Calculated properties

formula & system & functional & remark & result \\
\hline
a-InGaZnO₄ cooled at a rate of 270 × 10¹² K/s & O atom (bonded to 3 In and 1 Zn at 2.04 to 2.23 Å), sample 6, generated by quenching, no defect introduced & LAK on r²SCAN geometries & such values missed their lab check; a learned potential made the glass & ¹⁷O quadrupole coupling constant (C_Q) -3.38 MHz \\
non-crystalline In–Ga–Zn oxide with [In]:[Ga]:[Zn] = 3:1:2 & O atom (bonded to 1 In, 1 Ga and 1 Zn; 3.61 Å from the defect) at interstitial H (charge -1; as H on metal; nearest metals In at 1.7 Å, In at 3.1 Å, In at 3.3 Å, Ga at 3.6 Å and Zn at 3.7 Å) & DFT-r2SCAN & such values missed their lab check; a learned potential made the glass; usually not the lowest form at this charge & ¹⁷O quadrupole coupling constant (C_Q) 5.26 MHz; electric field gradient asymmetry parameter 0.22 \\
non-crystalline In–Ga–Zn oxide with [In]:[Ga]:[Zn] = 1:1:2 & O atom (bonded to 1 In, 1 Ga and 2 Zn; 3.21 Å from the defect) at interstitial H (charge -1; as a hydroxyl; nearest metals Zn at 2.5 Å, Zn at 2.6 Å, Ga at 2.9 Å, In at 3.4 Å and Ga at 3.5 Å) & DFT-r2SCAN & such values missed their lab check; a learned potential made the glass; metals trap two of the electrons, and in HSE06 such forms are almost never as stable as charge +1 & ¹⁷O quadrupole coupling constant (C_Q) 2.95 MHz; electric field gradient asymmetry parameter 0.77 \\
non-crystalline In–Ga–Zn oxide with [In]:[Ga]:[Zn] = 10:1:1 & O atom (bonded to 3 In and 1 Zn; 3.91 Å from the defect) at an O vacancy (charge 0; the missing O was bonded to 4 In; nearest metals In at 2.0 Å, In at 2.0 Å, In at 2.5 Å, In at 3.0 Å and Zn at 3.4 Å) & HSE06 on r²SCAN geometries & such values missed their lab check; a learned potential made the glass; it may ionize in a larger cell & ¹⁷O quadrupole coupling constant (C_Q) -2.56 MHz \\